First-principles data

triclinic MgGaAlTe2Se2 (P1, triclinic) by r2SCAN+rVV10 -> electric field gradient Vzz at Mg 0.53 ×10²¹ V/m², EFG asymmetry parameter η at the Mg site 0.48, absolute value of the nuclear quadrupole coupling constant of magnesium 2.57 MHz, highest-frequency Mg NQR line 0.741 MHz, electric field gradient Vzz at Ga -0.78 ×10²¹ V/m², EFG asymmetry parameter η at the Ga site 0.49
trigonal Ba3YNb2O9 (P-3m1, trigonal) by HSE06 hybrid DFT -> calculated energy band gap 0.00 eV
tetragonal Mg2Rh4AlGe (P4/mmm, tetragonal) by r2SCAN meta-GGA -> DOS at the Fermi level 0.19 per eV per atom
monoclinic Mg7Pd2Zn2 (C2/m, monoclinic) by r2SCAN meta-GGA -> shortest Mg–Pd distance 2.66 angstrom, shortest Pd–Zn distance 2.73 angstrom
orthorhombic Cs2BaTlSb2 (Pmc21, orthorhombic) by r2SCAN+rVV10 -> average net Bader charge per Cs atom 0.65 e, average net Bader charge per Ba atom 1.30 e, average net Bader charge per Tl atom -0.05 e, average net Bader charge per Sb atom -1.28 e
Ba3In2WO9 (Immm) by r2SCAN meta-GGA -> elastic constant C11 247 GPa, elastic constant C12 90.1 GPa, elastic constant C13 90.6 GPa, elastic constant C22 243 GPa, elastic constant C23 89.0 GPa, elastic constant C33 245 GPa
tetragonal Pd3PtAu2 (P4/mmm, tetragonal) by r2SCAN meta-GGA -> Re εr at 633 nm wavelength -13, imaginary part of the relative permittivity at 633 nm 18
orthorhombic Ni2Ir (Immm, orthorhombic) by r2SCAN meta-GGA -> Ni 3d electron count per atom (filled states) 8.7, band center ε_3d − EF of occupied Ni states -2.28 eV, Ir 5d electron count per atom (filled states) 8.0, band center ε_5d − EF of occupied Ir states -3.57 eV
tetragonal La4Zn2O (I4/mmm, tetragonal) by r2SCAN meta-GGA -> average imaginary part of the interband relative permittivity (800–2500 nm) 32
tetragonal Sc5Co2PdIn2 (P4/mbm, tetragonal) by r2SCAN meta-GGA -> In 5s electron count per atom (filled states) 1.2, band center ε_5s − EF of occupied In states -5.88 eV, In 5p electron count per atom (filled states) 2.6, band center ε_5p − EF of occupied In states -2.50 eV
tetragonal Th4CmO10 (I4/mmm, tetragonal) by r2SCAN meta-GGA -> Cm 5f orbital occupancy per atom 6.8, occupied Cm 5f band center relative to the VBM -1.73 eV, O 2p electron count per atom (filled states) 4.7, normalized first moment of the occupied O 2p projected density of states about the VBM -1.90 eV
TiPtCuZn (F-43m) by r2SCAN meta-GGA -> average net Bader charge per Ti atom 1.53 e, average net Bader charge per Pt atom -1.56 e, average net Bader charge per Cu atom -0.26 e, average net Bader charge per Zn atom 0.29 e
orthorhombic ErFe6Ga6 (Immm, orthorhombic) by r2SCAN meta-GGA -> DOS at the Fermi level 0.39 per eV per atom
monoclinic Ag2CrV2S6 (C2/m, monoclinic) by r2SCAN meta-GGA -> elastic constant C11 93.9 GPa, elastic constant C12 20.6 GPa, elastic constant C13 28.3 GPa, elastic constant C22 120 GPa, elastic constant C23 36.9 GPa, elastic constant C33 172 GPa
monoclinic Na2CrSiO4(CO3) (P21/m, monoclinic) by r2SCAN+U -> O 2p electron count per atom (filled states) 4.9, normalized first moment of the occupied O 2p projected density of states about the VBM -3.19 eV
rhombohedral Fe3InSnS2 (R-3m, rhombohedral) by r2SCAN meta-GGA -> magnetisation μ0M 0.69 T, spin polarization at the Fermi level 15 %
rhombohedral CsKBa2I6 (R3, rhombohedral) by r2SCAN+rVV10 -> absolute value of the nuclear quadrupole coupling constant of potassium 0.493 MHz, highest-frequency K NQR line 0.246 MHz
tetragonal ScRh2Si (I4/mmm, tetragonal) by r2SCAN meta-GGA -> electric field gradient Vzz at Si -0.22 ×10²¹ V/m², EFG asymmetry parameter η at the Si site 0.00
MgZrSb (P4/nmm) by r2SCAN meta-GGA -> DOS at the Fermi level 0.24 per eV per atom
C38H30Cl2O2P2Ru (P-1) by HSE06 hybrid DFT -> calculated direct gap Eg^dir 3.92 eV, calculated band gap with SOC 3.92 eV
Rb3CeY2S6 (C2/m) by r2SCAN+rVV10 shifted to the HSE06 gap -> photon energy hν at the 1 per micron onset of direct absorption 3.17 eV, calculated optical absorption onset relative to Eg 0.22 eV, photon energy hν at the 10 per micron onset of direct absorption 5.46 eV, absorption coefficient at 589 nm from direct transitions 0.00 per μm, limiting efficiency of a 0.5-micrometre-thick solar cell based on the direct absorption spectrum 2.5 %
monoclinic Sr3CuMnO6 (C2/c, monoclinic) by r2SCAN+U -> Cu 3d electron count per atom (filled states) 9.2, normalized first moment of the occupied Cu 3d projected density of states about the VBM -3.51 eV, Mn 3d electron count per atom (filled states) 4.8, normalized first moment of the occupied Mn 3d projected density of states about the VBM -3.64 eV, O 2p electron count per atom (filled states) 5.2, normalized first moment of the occupied O 2p projected density of states about the VBM -2.03 eV
triclinic Cr2XeF10 (P-1, triclinic) by r2SCAN+U+rVV10 -> electron effective mass me* along the a direction 48 m_0
orthorhombic Y2CoSn4 (Amm2, orthorhombic) by r2SCAN meta-GGA -> average net Bader charge per Y atom 1.60 e, average net Bader charge per Co atom -0.66 e, average net Bader charge per Sn atom -0.63 e